Q: What does DFT (r2SCAN) give for Sr2Pd5Zn4 (Fmmm)?
A: The unscreened plasma frequency is 4.42 eV, the root-mean-square Fermi velocity is 6.48 ×10⁵ m/s, the figure of merit ρ$_{0λ}$ is 17.9 ×10⁻¹⁶ Ω m², the minimum plasma frequency is 3.34 eV, the largest principal value of ω$_p$ is 6.01 eV and the ρ$_{0λ}$ along the best axis is 11.0 ×10⁻¹⁶ Ω m².